Computed values

Within DFT-r2SCAN, a two-dimensional structure of Bi2SSeTe (#160) (3 layers) is found to have a calculated bandgap energy of 0.31 eV.
Mn2ZnAl (#123) was studied in DFT (LDA), where its calculated bandgap energy equals 0.00 eV.
HfGe3O8 (C2/m) was studied in DFT (LDA), where its calculated bandgap energy equals 2.19 eV.
TaW (#67) was studied in r2SCAN+rVV10, where its calculated bandgap energy equals 0.00 eV.
Within DFT-HSE06, the (100) surface of rutile TiO2 (P42/mnm) (11.5 Å film) is found to have a calculated bandgap energy of 3.59 eV. In experiments on bulk TiO2 (rutile, P42/mnm), the band gap is 3.0 eV.
A (11-20) slab of ordered InP0.5Sb0.5 (#166) (8.0 Å film) was studied in PBE+D4, where its calculated bandgap energy equals 0.00 eV.
Within PW91, the (001) surface of SeS (P4/mmm) (13.7 Å film) is found to have a calculated bandgap energy of 0.00 eV.
Within DFT-PBE, the (0001) surface of SiGe (P-6m2) (12.9 Å film, hydrogen-capped) is found to have a calculated bandgap energy of 0.72 eV. In the lab, Si0.5Ge0.5 (alloy, amorphous) shows an optical gap of 1.43 eV (film, hydrogenated a-Si,Ge:H, about 50 at.% Ge, magnetron sputtered, Tauc plot).